## LaNiSi2 (Cmcm), (001) surface, 6.1 Å film
PET-OMat-S (machine-learned potential) results
surface energy: 1.28 J/m²

## Al₆O (R3̄m), Cl-on-O substitution, Cl doping level: 12.5%
mBJ results
computed gap between filled and empty levels: 0.000 eV

## B₂La₃N₃Ni₂ (100) (I4/mmm), film 7.4 angstroms in thickness
GGA-PBE results
density of states within about 0.2 eV of the Fermi level: 0.456 states/eV per atom

## Ge₇Si (R3m), neutral interstitial H atom, supercell of 32 atoms, under silicon-rich conditions
MACE-MPA-0 (machine-learned potential) results
defect formation energy: 0.99 eV

## 1T-tin diselenide (P3̄m1), two-dimensional crystal, N = 4 layers
PBE+D3(BJ) results
computed smallest direct gap: 0.889 eV
experiment: bulk SnSe2 (CdI2 type, P-3m1): smallest direct gap 1.62 eV (single crystal, 300 K, forbidden direct transitions, optical absorption edge)

## SrAgNiAs2 (I-4m2), neutral As vacancy, under +2% of biaxial strain in the (001) plane, 25-atom cell
GGA-PBEsol results
mean outward shift of the defect site's first shell of neighbours: -0.292 Å
largest shift of a host atom: 0.921 Å

## CrTaO4 (Pmn21), (100) surface, 7.6 Å film
GGA-PBEsol results
net moment: 0.50 μB per atom

## hafnia (001) (Pbca), film 15.1 angstroms in thickness
r²SCAN results
mean distance to the nearest neighbour: 2.052 Å
distance between the film's outermost nuclei: 14.35 Å
shortest distance between two atoms: 1.947 Å

## PdSi₂Ti (P2₁/m)
GGA-PBEsol results
density of states within about 0.2 eV of the Fermi level: 0.355 states/eV per atom

## Al₂BaP₂ (P6₃/mmc), Ge-on-P substitution, on 1 of 12 sublattice sites
PET-OMAD-S (machine-learned potential) results
substitution energy: 1.49 eV

## In2B3AlAs6 (Cm)
optB88-vdW results
energy of formation: 0.04 eV per atom

## Mo₂S₇TeW₂ (P3m1), Sb-on-W substitution (next to 6 S), on 1 of 6 sublattice sites
PBE+D3(BJ) results
lattice constant a: 3.242 Å
lattice constant c: 24.42 Å
mean distance from the doped site to its 6 nearest neighbours: 2.602 Å
change in volume per atom: 2.487 %

## Pt5InAs (P4/mmm)
vdW-DF-cx results
density of states within about 0.4 eV of the Fermi level: 0.253 states/eV per atom

## RuSiTi (001) (Pnma), film 10.9 angstroms in thickness
r²SCAN results
work function: 3.58 eV

## AsCuPY (P4/nmm), Zr-on-Y substitution, on 1 of 8 sublattice sites
r²SCAN results
lattice constant a: 3.803 Å
lattice constant c: 9.685 Å
mean distance from the doped site to its 12 nearest neighbours: 2.971 Å
change in volume per atom: -1.398 %

## ScRh3B (R-3m), Al substituting for B, 1 in 7
GGA-PBEsol results
lattice constant a: 5.818 Å
lattice constant c: 7.147 Å
mean distance from the doped site to its 6 nearest neighbours: 2.237 Å
change in volume per atom: 3.434 %

## CsCl-type cesium iodide (110), film 16.5 angstroms in thickness
r²SCAN results
electron affinity: 1.13 eV
experiment: CsI (Pm-3m): electron affinity 0.1 eV

## Ga₃Li (Pm3̄m), Hf-on-Li substitution, on 1 of 8 sublattice sites
r²SCAN results
density of states within about 0.4 eV of the Fermi level: 0.325 states/eV per atom

## BrCs₄P (R3̄m), neutral Cs monovacancy (next to 1 Br, 6 Cs and 3 P), supercell size: 24 atoms
GGA-PBE results
density of states within about 0.4 eV of the Fermi level: 0.363 states/eV per atom

## CdCl₄Mg, two-dimensional crystal
revPBE+D3 results
electron affinity: 3.64 eV

## Ge11Si (P1), Sb substituting for Ge (site 3 of 11), 1 in 22
GGA-PBEsol results
lattice constant a: 4.073 Å
lattice constant b: 7.010 Å
lattice constant c: 10.65 Å
mean distance from the doped site to its 4 nearest neighbours: 2.643 Å
change in volume per atom: 3.608 %

## Mg₂O₈SiSnZn₂ (Imm2)
r²SCAN results
density: 5.126 g/cm³
mean distance to the nearest neighbour: 1.870 Å
lattice constant a: 5.891 Å
lattice constant b: 5.959 Å
lattice constant c: 8.383 Å
mean distance from Mg to its 6 nearest neighbours: 2.090 Å

## cobalt(II) chloride, Li-on-Co substitution in a sheet, Li doping level: 14.3%
HSE03 results
ionization potential: 7.96 eV

## Al₂CuRh (Pmm2), neutral Rh-on-Al antisite (next to 6 Cu and 2 Rh), supercell size: 24 atoms
GGA-PBEsol results
density of states within about 0.4 eV of the Fermi level: 0.358 states/eV per atom